First-principles data

[HSE06 with spin-orbit coupling where it matters, at 300 K] AlSi₃C₃N (#160): HSE06 hole DOS mass = 2.63 m_e
[HSE06 with spin-orbit coupling where it matters, at 300 K] SrTl₂Te₂ (#129): HSE06 hole DOS mass = 1.44 m_e, n-type DOS effective mass m_d* at the HSE06 level = 0.77 m_e
[hybrid DFT (HSE06)] BiTlSe₂ (#166): HSE06 hole DOS mass = 0.16 m_e, n-type DOS effective mass m_d* at the HSE06 level = 0.12 m_e, HSE06 hole complexity factor = 0.8, HSE06 hole effective mass along the lightest direction = 0.18 m_e, m_h* in the heaviest direction (HSE06) = 0.19 m_e, minimum same-k energy spacing between the topmost valence band and the next near the valence band maximum in HSE06 = 0.78 eV
[HSE06 with spin-orbit coupling where it matters, at 300 K] NaSbO₂ (#15): HSE06 hole DOS mass = 2.03 m_e